compound; space group; case; theory; remark; surface energy [J/m2]
Ti3Ga; #221; (111) facet, 11.5 Å thick layer; r2SCAN+SOC; -; 2.02
Sc3Cu; #62; (010) facet, 13.0 Å thick layer; r²SCAN; -; 1.54
CsHO; #62; (010) facet, 8.6 Å thick layer; r2SCAN+rVV10; -; 0.44
Ta3Mo3C4; #99; (110) facet, 8.8 Å thick layer; PET-OMat-S (machine-learned potential); -; 1.46
GdSn2; #63; (010) facet, 8.1 Å thick layer; MACE-MPA-0 (machine-learned potential); -; 0.89
HfO2; C2/m; (100) surface, 10.3 Å film; r²SCAN; -; 1.22
TaNb2Ge2; #127; (100) facet, 10.2 Å thick layer; MS0; doubtful: it includes the strain energy of another functional's geometry; 2.27
HfWSi2C4; #156; (11-20) facet, 6.4 Å thick layer; r²SCAN; -; 1.65
Ni2Zn2Ge; #164; (10-10) facet, 6.8 Å thick layer; r2SCAN+rVV10; doubtful: it includes the strain energy of another functional's geometry; 1.97
Hf2ZrC3; #139; (110) facet, 6.9 Å thick layer; r2SCAN+SOC; doubtful: it includes the strain energy of another functional's geometry; 1.85
WSi2O6; #15; (001) facet, 4.8 Å thick layer; HSE06; -; 1.43
In4GaAs2Sb3; #119; (100) facet, 8.9 Å thick layer; r²SCAN; -; 0.46
Sr2ZnPBi; #11; (010) facet, 6.7 Å thick layer; r²SCAN; -; 0.77
LaNiRhSn2; P4/nmm; (100) surface, 8.8 Å film; PET-OMat-S (machine-learned potential); -; 0.97
Ta2WCu; P4/mmm; (110) surface, 11.5 Å film; EAM (force field); -; 2.15
FeAs4; #12; (110) facet, 10.5 Å thick layer; r²SCAN; -; 1.37
Na2HgSe2; I4/mmm; (110) surface, 9.0 Å film; r²SCAN; -; 0.17
ReSeTe; #216; (110) facet, 9.0 Å thick layer; r²SCAN; -; 1.09
MgZn4Se4Te; Imm2; (010) surface, 8.2 Å film; HSE06; -; 0.34
ScHf5C6; #12; (010) facet, 14.7 Å thick layer; PET-OMat-S (machine-learned potential); -; 3.26
Hf2TiO6; #136; (001) facet, 9.4 Å thick layer; LDA; doubtful: it includes the strain energy of another functional's geometry; 2.15
SrRhNiSb2; #129; (100) facet, 4.5 Å thick layer; MACE-MPA-0 (machine-learned potential); -; 0.71
Co4NiAl5; #123; (110) facet, 8.0 Å thick layer; HISS; doubtful: it includes the strain energy of another functional's geometry; 2.42
elemental manganese; #223; (111) facet, 4.1 Å thick layer; r²SCAN; doubtful; 0.96